First-principles data

Compound  Space group  System  Method  Remark  Result
amorphous SiO2 with 4.1 OH per nm²  -  band of the O-H stretch of weakly hydrogen-bonded OH bonded to Si (one mode per cell) at the reacting site after the step O-H* + (O)2Hf(C5H5)(NMe2)* → (O)3Hf(C5H5)* + HNMe2 (earlier: HfCp(NMe2)3 binds at O-H and loses NMe2 as HNMe2, then the grafted group loses NMe2 as HNMe2 to another O-H), 1.5 nm² cell  rev-vdW-DF2  such values missed their lab check in r2SCAN+rVV10; one small patch, and a learned potential made the glass; the product may have lower forms  harmonic wavenumber 3668 cm-1
hydroxylated m-HfO2(001) (7.6 μ-OH per nm²)  -  band of the Hf-O stretch of OH bonded to three Hf (one mode per cell) at the reacting site after the step O-H* + HfCl4 → O-HfCl3* + HCl, 1.1 nm² surface cell  rev-vdW-DF2  not checked against measurements; the product may have lower forms; less sure, as it couples to atoms that were held  infrared intensity (per cell, field normal to the surface) 5.4 km/mol
a shorted capacitor of polar (Pca21) Hf0.5Zr0.5O2 (001) on Ti-ended TiN(111) and under Pd(111)  -  8 cation planes thick, ordered alloy, rock-salt TiN and fcc Pd strained to fit the film, abrupt single-domain model, polarization counted from cubic fluorite, polarized away from the top interface  HSE06 band edges on the r2SCAN+rVV10 line-up  this method missed its lab check; the top electrode is strained by up to 5.4%; the film became distorted at an interface  electron barrier (interface that the polarization points away from) 2.54 eV; electron barrier (interface that the polarization points toward) 0.85 eV; hole barrier (interface that the polarization points away from) 3.16 eV; hole barrier (interface that the polarization points toward) 4.85 eV
AlOs  No. 221  Mo solute, rich limits from the elemental reference phases or the onset of spontaneous vacancy formation, neglecting secondary compound phases  optB86b-vdW on r2SCAN geometries  the same calculation in r2SCAN missed its lab check  equilibrium activation energy of diffusion by Al vacancies, from its most stable site (Os-rich) 6.90 eV; equilibrium activation energy of diffusion by Al vacancies, from its most stable site (Al-rich) 8.05 eV
RhSi  No. 62  interstitial cadmium diffusion, b is the shortest and c the longest lattice vector  r²SCAN  -  Bader charge of Cd (at the transition state) -0.09 e; magnetic moment of Cd (at the transition state) 0 μB; relaxation volume (at the transition state) 25.3 Å³; shortest Cd-Si distance (at the transition state) 2.31 Å; shortest Cd-Rh distance (at the transition state) 2.54 Å
cluster of 3 Re atoms on Ir(111)  -  no chemical reaction with the support  GGA-PBEsol  the same calculation in r2SCAN+rVV10 missed its lab check  energy of the heaped or upright form less the flat-lying form 2.38 eV
N2O* → NO* + N* on Ru(0001) precovered with 0.6 cymene nm⁻²  -  1.59 nm² cell, cymene: p-cymene  r2SCAN+rVV10//rev-vdW-DF2  the same calculation in rev-vdW-DF2 missed its lab check on clean surfaces' barriers  activation barrier from the adsorbed reactant 0.11 eV; reverse activation barrier from the separately adsorbed products 2.43 eV
substitutional C on the Si site with added F near the SiO2/4H-SiC{0001} interface  -  5.8 Å into the 4H-SiC from its (0001) silicon-face interface with SiO2 (interface 1)  HISS  one site in one model; the same calculation in HSE06 missed its lab check  transition level above valence band of 4H-SiC (+1/-1) 2.06 eV
gaseous ScCl2(OiPr)  -  name: dichloro(isopropoxo)scandium  G0W0@ωB97X-D3(BJ)//ωB97X-D3(BJ)  not checked against measurements  binding energy of occupied level 19 (counted from the highest, with levels of like energy grouped) 39.9 eV
IrO2  No. 136  La_Ir center  RPBE on r2SCAN geometries  not checked against measurements  solution energy (against bulk La and bulk Ir) -4.11 eV
the aqueous half-reaction [TeOF2(OH)3]⁻ + 2 H⁺ + 2 e⁻ ⇌ [TeF2(OH)3]⁻ + H2O  -  -  ωB97M-V/SMD//B3LYP-D4 with 12 explicit outer waters plus a DLPNO-CCSD(T) correction found without them  the method's mean absolute error on like measurements is 0.08 V  standard reduction potential vs SHE 1.00 V
aqueous-phase silicon–nitrogen bond hydrolysis assisted by NH3 in silicon nitride modeled as the Si(NHSiH3)(OH)2-NHSiH3 cluster  -  3 extra explicit H2O, [etchant] = 1 M, associative pathway  ωB97M-V/SMD//B3LYP-D4  this method missed its lab check; ωB97M-V's Si-N barriers are far below those from measured etch rates  Gibbs energy barrier at 25 °C (largest rise from the reactants or any minimum reached first) 68.5 kJ/mol; log10 of the Eyring rate per bond in s⁻¹ (25 °C, 1 mol/L of etchant) 0.8; log10 of the second-order Eyring rate constant per bond in L mol⁻¹ s⁻¹ (25 °C, dilute limit) 0.8
gaseous Ru(CO)3(py)  -  name: tricarbonyl(pyridine)ruthenium  binary-encounter-Bethe (BEB) theory on G0W0 levels//ωB97X-D3(BJ)  not checked against measurements  electron-impact ionization rate coefficient (Maxwellian electrons, kT = 2 eV) 1.7e-15 m³/s; electron-impact ionization rate coefficient (Maxwellian electrons, kT = 3 eV) 9.2e-15 m³/s; electron-impact ionization rate coefficient (Maxwellian electrons, kT = 5 eV) 4.6e-14 m³/s; electron-impact ionization rate coefficient (Maxwellian electrons, kT = 10 eV) 2.1e-13 m³/s
zinc blende AlN co-doped with 8.33% Li and 8.33% P on the cation sites  -  fully relaxed, single Al40Li4P4N48 SQS  r²SCAN  not checked against measurements  energy relative to the wurtzite phase -36.8 meV per formula unit
SiC  No. 186  Ge dopant on the Si sublattice at the C core of the 90° Shockley partial on the basal plane, 4H polytype, Burgers vector 1/3⟨1-100⟩, line along ⟨11-20⟩, glide plane (0001), core structure: glide set, with the double-period reconstruction, one defect per 12.3 Å of line  HSE06 on r2SCAN geometries  the same calculation in r2SCAN missed its lab check in Si  binding energy to the dislocation (positive if they attract, Fermi level 0.49 eV above the valence band) 0.28 eV; binding energy to the dislocation (positive if they attract, Fermi level 2.91 eV above the valence band) 0.28 eV
cubic Y2O3  -  (H_i–Zr_Y) defect complex, charge 0, on the Y site with 6 O at 2.28 Å, atom: Y with 6 O at 2.23 to 2.43 Å and 1 H at 2.28 Å, 2.3 Å from the defect  PBEsol ΔSCF on r2SCAN geometries  such values missed their lab check, which had only other elements  core-level Y 3d binding-energy shift (relative to the same site in the perfect crystal) 0.03 eV; core-level Y 3d binding-energy shift (relative to the mean over Y's sites in the perfect crystal) 0.01 eV